First-principles data

Calculations on B2 NiMn (Pm-3m, #221) (uniaxially strained by +4.5% along [111]) with r2SCAN+rVV10 yield a magnetization M of 2.42 μB per atom. Calculations on WCo3Al2 (P4/mmm, #123) ((001) in-plane biaxial strain of +1.5%, no out-of-plane cell relaxation) with r2SCAN yield an electronic density of states near the Fermi level (within about 0.2 eV) of 0.438 states/eV per atom, a ΔE vs. the undeformed cell of 8.906 meV per atom and a direction-averaged in-plane stress σip (positive for tension) of 7.794 GPa. With PBEsol, we obtain for WAg2Ni (Pmmm, #47) a volume per atom of 14.7 Å3/atom. With r2SCAN, we obtain for K2SrLa3Ca6 (I4mm, #107) a density ρ of 2.402 g/cm3, a ⟨dNN⟩ of 3.842 Å, a lattice parameter along the a axis of 6.031 Å, a c of 31.28 Å and an average bond length from K to its 14 closest atoms of 4.547 Å. With PBEsol, we obtain for Ba2Pt2Zn (Immm, #71) an electronic density of states near the Fermi level (within about 0.2 eV) of 0.608 states/eV per atom, a VRH shear modulus G of 22.02 GPa, a polycrystalline Young's modulus (Hill) of 58.93 GPa, a ħω_p (directional average) of 4.079 eV, a (ρλ)_avg over directions of 16.24 10⁻¹⁶ Ω m² and a Voigt-Reuss-Hill Poisson ratio ν_VRH of 0.338. With r2SCAN, we obtain for Zr2NiPb (P21/m, #11) an electronic density of states near the Fermi level (within about 0.2 eV) of 0.889 states/eV per atom. With HSE06, we obtain for HfTi2Al4 (I4/mmm, #139) a C33 of 211.5 GPa, a C44 of 70.53 GPa, a Voigt-Reuss-Hill Poisson ratio ν_VRH of 0.239, a polycrystalline longitudinal sound velocity of 6.459 km s⁻¹, a vt (polycrystal) of 3.781 km s⁻¹ and a θD from elastic constants of 485.9 K. Calculations on ZrTaFe2 (P4/mmm, #123) with LDA (VWN) yield a magnetization M of 0.24 μB per atom.